Simulation summary

r²SCAN+rVV10 + spin-orbit coupling gives C on B's site beside C on N's site in free-standing monolayer h-BN (remark: the electrons may not be bound; such values missed their lab check) a (0/-) level relative to the valence band maximum of 5.37 eV and an absolute (0/-1) transition level (vacuum level = 0) of -0.67 eV.

LDA predicts that perovskite SrTiO3:Zr (1 Zr_Ti per 4 f.u.) (film orientation: (110), biaxial strain: 0%, SG: P1, axes: pseudocubic, a ≤ b) (remark: the same calculation in PBEsol on the r2SCAN+rVV10 structure missed its lab check; for one orientation of the dopants) has an a-axis high-frequency permittivity ε∞ of 5.67, an optical dielectric constant along the b axis of 5.68 and an ε^∞_cc of 5.64.

r²SCAN+rVV10//rev-vdW-DF2 predicts that IrH(PF3)4 adsorbed on Si-terminated IrSi(011) (axes b < a < c) precovered with 5.1 Cl per nm² (1.57 nm² cell) (remark: the same calculation in rev-vdW-DF2 missed its lab check on clean surfaces) has an adsorption energy E_ads (negative = bound) of -0.53 eV.

ωB97X-D3(BJ) predicts that gaseous PI3⁻ (doublet, anion of: phosphorus triiodide) has a harmonic normal-mode frequency no. 1 of 6 counted from the lowest of 40 cm⁻¹, a harmonic normal-mode frequency no. 2 of 6 counted from the lowest of 67 cm⁻¹, a harmonic normal-mode frequency no. 3 of 6 counted from the lowest of 82 cm⁻¹, a harmonic normal-mode frequency no. 4 of 6 counted from the lowest of 178 cm⁻¹, a harmonic normal-mode frequency no. 5 of 6 counted from the lowest of 180 cm⁻¹ and a harmonic normal-mode frequency no. 6 of 6 counted from the lowest of 359 cm⁻¹.

CCSD(T)//ωB97X-D3(BJ) gives gaseous PtOCl2 (name: dichlorooxoplatinum) (remark: not checked against measurements) a vertical detachment energy of the anion of 4.05 eV.

r²SCAN+rVV10 gives the reaction ZnCl2(NH3)* + NH3(g) → ZnCl2(NH3)2* at a top Zn atom (originally bonded to 3 O) on bare wurtzite ZnO(10-10) (1.34 nm² cell) (remark: not checked against measurements; a state may be metastable) a ΔE_rxn for the ligand-uptake step of -1.30 eV.

transition-state theory on r²SCAN+rVV10 gives the reaction O-H* + MoCp2H2 → O-MoH(C5H5)2* + H2 (MoCp2H2 = bis(cyclopentadienyl)dihydridomolybdenum) at a full inhibitor layer of bis(dimethylamino)dimethylsilane (bound by SiMe2(NMe2)2 + H* → SiC4H12N* + C2H7N; 2.1 per nm²) on amorphous SiO2 film surface with an areal OH density of 4.1/nm² (supercell area 1.45 nm², p_gas = 10 Pa) (remark: not checked against measurements; a spectator ligand has slipped on or left its metal; an unconfirmed saddle; one patch of a glass that a learned potential made; the slab has a lower form; with estimated vibrations) an activation energy for reaction out of the adsorbed state from the Arrhenius equation at 250 °C of 3.01 eV, a log10 of the first-order pre-exponential factor for reaction of the adsorbed species in s⁻¹ at 250 °C of 12.7, a decadic logarithm of the rate coefficient in s⁻¹ for reaction out of the adsorbed state at 250 °C of -16.2, a lg(k_rev/s⁻¹), T = 250 °C of -7.9 and a log10 γ (γ = reaction probability per collision) at 250 °C of -26.7.

rev-vdW-DF2//r²SCAN+rVV10 predicts that the reaction AsH2C(CH3)3(g) → AsHC(CH3)3* + H* (dissociative adsorption) at the two atoms of one dimer (bare Ge and bare Ge) on otherwise H-covered Si(001)-2×1 (2.36 nm² cell) (remark: r2SCAN+rVV10 missed its lab check on barriers) has an energy barrier measured from the adsorbed state of 0.63 eV, a transition-state energy relative to the separated reactants of -0.46 eV and an energy barrier of the reverse step of 1.37 eV.

r²SCAN + Boltzmann transport gives bcc W(110) under a thin melt-quenched SiOCH layer (layer of 51 atoms per nm², mean of 2 samples, 114 Å² surface cell) (remark: this method missed its lab check; a learned potential made the layer) a degree of diffuse electron scattering, 1 - p (0 when purely specular) of 0.647, a surface-scattering contribution to the resistivity–thickness product per surface, thick-film limit, averaged over current directions of 9.41 μΩ cm nm, a (ρ − ρ_bulk)·d per surface of a thick film, current parallel to [001] of 12.02 μΩ cm nm and a (ρ − ρ_bulk)·d per surface of a thick film, current parallel to [1-10] of 6.81 μΩ cm nm.

transition-state theory on r²SCAN+rVV10 gives HfCl4 adsorbed on a full inhibitor layer of acetylacetone (enol) (bound by Hacac → C5H7O2* + ½ H2; 3.3 per nm²), less one molecule per cell, on bare (110) face of molybdenum (cell footprint 1.54 nm²) (remark: not checked against measurements; with estimated vibrations) an Ea(molecular desorption, 250 °C) in the Arrhenius rate law of 1.43 eV, a log10 of the prefactor of molecular desorption in s⁻¹ at 250 °C of 17.1, a log10(k_des/s⁻¹) for molecular desorption at 150 °C of 0.0, a log10(k_des/s⁻¹) for molecular desorption at 250 °C of 3.3 and a log10(k_des/s⁻¹) for molecular desorption at 350 °C of 5.5.

ωB97M-V//PBE0-D3(BJ) gives the gas-phase reaction TiCp2F2 → TiCp2F + F a bond dissociation enthalpy at 298 K of 439.7 kJ/mol, a ΔrG (298 K, 1 bar) of 394 kJ/mol, a ΔrG (500 K, 1 bar) of 363 kJ/mol and a ΔrG (700 K, 1 bar) of 332 kJ/mol.

ωB97M-V/C-PCM//B3LYP-D4 gives the aqueous Ti(OH)3-OTi(OH)3 + F⁻ reaction (Ti–O cleavage, TiO2 cluster model) (microsolvated by 3 additional H2O, etchant at 1 M, associative route (new group binds the metal first), not the lowest identified) (remark: this method missed its lab check; the metal has fewer neighbors than in many solids, so may react far more easily than its film; the metal may hold too few waters; ωB97M-V's barriers on metals are below measured ones; forms with a further bridge, which can be much lower, were left out) a Gibbs energy of activation at 25 °C taken as the largest increase from the reactants or any preceding minimum of 54.7 kJ/mol.

r²SCAN + T-matrix and Boltzmann transport predicts that the Hf_In defect in zinc-blende InP (q = +1, no scattering by free electrons or holes) (remark: this method missed its lab check on dopants that give free carriers; the defect's scattering is probably a little low) has a concentration of defects at which the phonon thermal conductivity at 300 K falls by 10% of 6.1e+18 per cm³ and a concentration of defects at which the phonon thermal conductivity at 300 K falls by 50% of 9.2e+19 per cm³.

a collision-limit estimate on r²SCAN-D4//PBE0-D3(BJ) with Lindemann falloff gives the gas-phase reaction cod → cyclo[CH2CH2CHCHCH2CHCHCH] + H (cod: 1,5-cyclooctadiene) (remark: not checked against measurements) an upper-limit log10 k (k in s⁻¹) at 300 °C with 100 Pa of N2 as bath gas of -12.4.

HSE06-D3(BJ)//r²SCAN+rVV10 gives the reaction O-[C3H9Si]* + Hf(NMe2)4 → O-Hf(NMe2)3* + [C3H9Si]NMe2 (Hf(NMe2)4 = tetrakis(dimethylamido)hafnium) at a full inhibitor layer of (dimethylamino)trimethylsilane (bound by SiMe3(NMe2) + H* → SiC3H9* + C2H7N; 2.0 per nm²) on beta-Si3N4 (0001) with 6.0 OH and 6.0 NH groups per nm² (cell footprint 1.50 nm²) (remark: not checked against measurements; from a constrained structure, not a true saddle; the slab has a lower form) a transition-state energy relative to the separated reactants of 1.94 eV and a reaction barrier from the adsorbed state of 2.53 eV.

r²SCAN ΔSCF on r²SCAN+rVV10 geometries predicts that a surface Si atom (bonded to 3 Si, and to N of the adsorbate; 0.4 Å below the adsorbate-free surface's top heavy atom; one of 2 alike) beside intact adsorbed SiH2(NMe2)2 on bare (100)-oriented silicon surface with asymmetric dimers in a primitive (2×2) pattern (coverage 0.85 × 10¹⁴ cm⁻²) (remark: its lab check passed, but had no case like this; partly dissociated, with a bond stretched by over 18%) has a binding energy Eb of the silicon 2p3/2 level with respect to the vacuum level of the surface without adsorbates (calibrated to one measured line) of 104.91 eV, a ΔEB(Si 2p3/2) relative to the substrate line of 0.67 eV, a Si 2p3/2 initial-state shift vs. the substrate line of 0.53 eV and a final-state relaxation term in BE(Si 2p3/2) − BE(substrate Si 2p3/2) of 0.14 eV.